Task: estimate the DFT (r2SCAN) result for the (11-20) surface of MoAlN2 (space group P3m1) (6.0 Å film).
Answer: average nearest-neighbor distance 1.869 Å, slab thickness d between the centres of the outermost atoms 4.618 Å and minimum distance between any two atoms 1.806 Å

Task: estimate the DFT (r2SCAN) result for the (110) surface of AuGa (space group Pnma, No. 62) (4.7 Å thick film).
Answer: average nearest-neighbor distance 2.563 Å, slab thickness d between the centres of the outermost atoms 2.957 Å and minimum distance between any two atoms 2.528 Å

Q: What does DFT (r2SCAN) give for the (110) surface of Sc4AsSe4 (space group I4/m, No. 87) (18.0 Å thick film)?
A: The average nearest-neighbor distance is 2.630 Å, the slab thickness d between the centres of the outermost atoms is 17.80 Å and the minimum distance between any two atoms is 2.544 Å.

Q: What does DFT (r2SCAN) give for the (110) surface of AgSbTe2 (space group Fd-3m) (9.0 Å film)?
A: The average nearest-neighbor distance is 2.889 Å, the slab thickness d between the centres of the outermost atoms is 6.099 Å and the minimum distance between any two atoms is 2.833 Å.

Task: estimate the DFT (r2SCAN) result for the (110) surface of YScIrZn (space group F-43m, No. 216) (4.7 Å thick film).
Answer: average nearest-neighbor distance 2.652 Å, slab thickness d between the centres of the outermost atoms 2.995 Å and minimum distance between any two atoms 2.564 Å

Task: estimate the hybrid DFT (HSE06) result for the (110) surface of CsClF (space group I4/mmm, No. 139) (12.0 Å thick film).
Answer: average nearest-neighbor distance 2.473 Å, slab thickness d between the centres of the outermost atoms 9.227 Å and minimum distance between any two atoms 2.048 Å

Task: estimate the DFT (r2SCAN) result for the (100) surface of Mg2LaZn4 (space group I4/mmm) (3.5 Å film).
Answer: average nearest-neighbor distance 2.678 Å, slab thickness d between the centres of the outermost atoms 2.458 Å and minimum distance between any two atoms 2.458 Å

Task: estimate the DFT (r2SCAN) result for the (010) surface of RuCo5Al6 (space group Cmmm, No. 65) (18.1 Å thick film).
Answer: average nearest-neighbor distance 2.440 Å, slab thickness d between the centres of the outermost atoms 16.31 Å and minimum distance between any two atoms 2.385 Å

Task: estimate the DFT (r2SCAN) result for the (110) surface of orthorhombic platinum silicide (7.6 Å thick film).
Answer: average nearest-neighbor distance 2.357 Å, slab thickness d between the centres of the outermost atoms 6.761 Å and minimum distance between any two atoms 2.305 Å

Task: estimate the r2SCAN+D3(BJ) result for a sheet of SnAs (tin arsenide) (space group R3m, No. 160) (1 layer thick).
Answer: average nearest-neighbor distance 2.628 Å, out-of-plane distance between the outermost atoms 5.287 Å and length of lattice vector a 4.029 Å

Task: estimate the DFT (r2SCAN) result for the (10-10) surface of HfNiAl (space group P-62m, No. 189) (17.7 Å thick film).
Answer: average nearest-neighbor distance 2.528 Å, slab thickness d between the centres of the outermost atoms 16.41 Å and minimum distance between any two atoms 2.406 Å

Task: estimate the DFT-PBEsol result for a (111) film of SrTl3 (about 8 Å thick, with Ca for the outermost Sr).
Answer: average nearest-neighbor distance 3.330 Å, out-of-plane distance between the outermost atoms 5.644 Å and dNN between a substituted site and the rest of the film 3.322 Å

Task: estimate the DFT (r2SCAN) result for the (010) surface of Ba3In2Bi4 (space group C2/m, No. 12) (9.8 Å thick film).
Answer: average nearest-neighbor distance 3.149 Å, slab thickness d between the centres of the outermost atoms 7.659 Å and minimum distance between any two atoms 2.931 Å

Task: estimate the hybrid DFT (HSE06) result for the (100) surface of β-strontium hafnium sulfide (10.6 Å thick film).
Answer: average nearest-neighbor distance 2.553 Å, slab thickness d between the centres of the outermost atoms 9.523 Å and minimum distance between any two atoms 2.334 Å

Q: What does DFT (r2SCAN) give for the (11-20) surface of NbCoGe (space group P63mc, No. 186) (4.0 Å thick film)?
A: The average nearest-neighbor distance is 2.430 Å, the slab thickness d between the centres of the outermost atoms is 2.725 Å and the minimum distance between any two atoms is 2.410 Å.

Task: estimate the DFT-PBEsol result for the (110) surface of NpTe (space group Pm-3m) (15.7 Å film).
Answer: average nearest-neighbor distance 3.160 Å, slab thickness d between the centres of the outermost atoms 13.41 Å and minimum distance between any two atoms 3.081 Å

Q: What does DFT-PBEsol give for the (010) surface of V2Se3 (space group P21/m, No. 11) (8.2 Å thick film)?
A: The average nearest-neighbor distance is 2.359 Å, the slab thickness d between the centres of the outermost atoms is 7.513 Å and the minimum distance between any two atoms is 2.283 Å.

Task: estimate the HSE06+D3 result for a sheet of TaOI2 (space group C2/m, No. 12) (2 ML).
Answer: average nearest-neighbor distance 2.375 Å, out-of-plane distance between the outermost atoms 12.31 Å and average layer spacing d_avg 7.707 Å

Q: What does hybrid DFT (HSE06) give for the (100) surface of Li2AgAsS4 (space group I-42m) (11.1 Å film)?
A: The average nearest-neighbor distance is 2.243 Å, the slab thickness d between the centres of the outermost atoms is 11.18 Å and the minimum distance between any two atoms is 2.117 Å.

Q: What does DFT (r2SCAN) give for the (010) surface of HfPd8Al2 (space group Immm) (10.3 Å film)?
A: The average nearest-neighbor distance is 2.586 Å, the slab thickness d between the centres of the outermost atoms is 9.511 Å and the minimum distance between any two atoms is 2.467 Å.

Q: What does DFT-PBEsol give for the (010) surface of Ca2CuGe2 (space group C2/m) (8.6 Å film)?
A: The average nearest-neighbor distance is 2.643 Å, the slab thickness d between the centres of the outermost atoms is 6.596 Å and the minimum distance between any two atoms is 2.380 Å.

Task: estimate the hybrid DFT (HSE06) result for the (001) surface of wolframite-type GaTaO4 (space group P2/c) (5.0 Å film).
Answer: average nearest-neighbor distance 1.853 Å, slab thickness d between the centres of the outermost atoms 4.069 Å and minimum distance between any two atoms 1.811 Å

Task: estimate the DFT (r2SCAN) result for the (110) surface of MgHf4N5 (space group I4/m) (10.0 Å film).
Answer: average nearest-neighbor distance 2.142 Å, slab thickness d between the centres of the outermost atoms 8.999 Å and minimum distance between any two atoms 2.071 Å

Q: What does DFT (r2SCAN) give for the (0001) surface of Ca2IrZn6 (space group P-3m1) (11.9 Å film)?
A: The average nearest-neighbor distance is 2.670 Å, the slab thickness d between the centres of the outermost atoms is 10.02 Å and the minimum distance between any two atoms is 2.530 Å.

Task: estimate the DFT (r2SCAN) result for the (010) surface of La3In2 (space group Immm) (3.7 Å film).
Answer: average nearest-neighbor distance 3.126 Å, slab thickness d between the centres of the outermost atoms 2.950 Å and minimum distance between any two atoms 2.950 Å

Task: estimate the DFT (r2SCAN) result for the (100) surface of Ti5Pd (space group Cmmm, No. 65) (8.7 Å thick film).
Answer: average nearest-neighbor distance 2.672 Å, slab thickness d between the centres of the outermost atoms 6.945 Å and minimum distance between any two atoms 2.542 Å

Task: estimate the hybrid DFT (HSE06) result for the (010) surface of Tl2Cu2HfSe4 (space group C2/m, No. 12) (3.8 Å thick film).
Answer: average nearest-neighbor distance 2.558 Å, slab thickness d between the centres of the outermost atoms 3.538 Å and minimum distance between any two atoms 2.376 Å

Q: What does DFT (r2SCAN) give for the (110) surface of SrAgO2 (space group C2/m, No. 12) (8.6 Å thick film)?
A: The average nearest-neighbor distance is 2.134 Å, the slab thickness d between the centres of the outermost atoms is 7.598 Å and the minimum distance between any two atoms is 1.962 Å.

Q: What does DFT (r2SCAN) give for the (100) surface of Rh4Zn3Sb (space group I4/mmm, No. 139) (6.5 Å thick film)?
A: The average nearest-neighbor distance is 2.568 Å, the slab thickness d between the centres of the outermost atoms is 4.639 Å and the minimum distance between any two atoms is 2.526 Å.

Task: estimate the DFT (r2SCAN) result for the (101) surface of ScV2Ga4 (space group I4/mmm) (8.0 Å film).
Answer: average nearest-neighbor distance 2.562 Å, slab thickness d between the centres of the outermost atoms 6.522 Å and minimum distance between any two atoms 2.345 Å

Task: estimate the DFT (r2SCAN) result for the (10-11) surface of CaMg3 (space group P63/mmc, No. 194) (11.8 Å thick film).
Answer: average nearest-neighbor distance 3.175 Å, slab thickness d between the centres of the outermost atoms 10.95 Å and minimum distance between any two atoms 3.054 Å

Task: estimate the DFT-PBEsol result for a (110) film of GaSnBi (about 12 Å thick, with In for the outermost Ga).
Answer: average nearest-neighbor distance 3.065 Å, out-of-plane distance between the outermost atoms 10.10 Å and dNN between a substituted site and the rest of the film 3.185 Å